We ran RPBE on ordered W0.5Mo0.5Co3 (space group P-6m2) and found that its net magnetic moment μ is 0.2 μB per atom. We ran DFT-LDA on a freestanding sheet of FeBr2 (two layers, turned 180°, Br over Br) and found that its net magnetic moment μ is 1.3 μB per atom. When CeCuZnP2 (space group P3m1) is calculated with DFT (PBE), the net magnetic moment μ is 0.2 μB per atom. When Mn6InGaC2 (space group Fm-3m) (1 + 1 superlattice) is calculated with DFT-LDA, the net magnetic moment μ is 0.7 μB per atom. When MnPtSe2 (space group Pmma) is calculated with DFT (PBEsol), the net magnetic moment μ is 0.8 μB per atom. When Ta2NbVC4 (space group P-6m2) (1 + 1 superlattice) is calculated with r2SCAN meta-GGA, the net magnetic moment μ is 0.3 μB per atom. We ran DFT (PBEsol) on bcc Fe and found that its net magnetic moment μ is 2.1 μB per atom. When it is measured, the saturation moment per atom is 2.2 μB (bcc). When double perovskite Ba2MnWO6 is calculated with RPBE, the net magnetic moment μ is 0.5 μB per atom. We ran DFT (PBEsol) on FeCoB2 (space group Amm2) and found that its net magnetic moment μ is 0.2 μB per atom. We ran DFT (PBEsol) on CrFeTe2 (space group Pmma) (1 + 1 superlattice) (remark: not the ground state) and found that its net magnetic moment μ is 1.2 μB per atom. We ran LAK on MnFePtNi (space group R3m) (remark: not the ground state) and found that its net magnetic moment μ is 1.9 μB per atom. When HfFeNi (space group Imma) (1 + 1 superlattice) is calculated with DFT (PBE), the net magnetic moment μ is 0.5 μB per atom. When CoPtNi4Cu2 (space group P3m1) (1 + 1 superlattice) is calculated with DFT (PBEsol), the net magnetic moment μ is 0.5 μB per atom. When Ir2Cu3Ni3 (space group P2/m) (3 + 3 superlattice) is calculated with r²SCAN+rVV10, the net magnetic moment μ is 0.4 μB per atom. We ran DFT (PBEsol) on Mn2CoNiSi2 (space group P-6m2) (1 + 1 superlattice) and found that its net magnetic moment μ is 0.7 μB per atom. We ran PBE+D2 on AlInMnNi (space group P4mm) (1 + 1 superlattice) and found that its net magnetic moment μ is 0.7 μB per atom. When Fe4Sb2TeSe (space group P-6m2) (1 + 1 superlattice) is calculated with DFT (PBEsol), the net magnetic moment μ is 0.6 μB per atom. We ran r2SCAN meta-GGA on SbAsFeGaO6 (space group R3) (1 + 1 superlattice) (remark: not the ground state) and found that its net magnetic moment μ is 0.5 μB per atom. When Mn2Cd2AsPI2 (space group P3m1) (1 + 1 superlattice) is calculated with r²SCAN+rVV10, the net magnetic moment μ is 1.1 μB per atom. We ran DFT (PBEsol) on FeCoPt (space group I4mm) and found that its net magnetic moment μ is 1.6 μB per atom. When Fe2Co3Pt3 (space group P-4m2) is calculated with r2SCAN meta-GGA, the net magnetic moment μ is 1.6 μB per atom. When a freestanding sheet of VTe2 is calculated with rev-vdW-DF2, the net magnetic moment μ is 0.3 μB per atom. We ran DFT (PBEsol) on a freestanding sheet of Ce2TeI2 (two layers, parallel, I over Te) and found that its net magnetic moment μ is 0.5 μB per atom. We ran AM05 on Fe2PdPtNi4 (space group Pmm2) (1 + 1 superlattice) and found that its net magnetic moment μ is 1.2 μB per atom.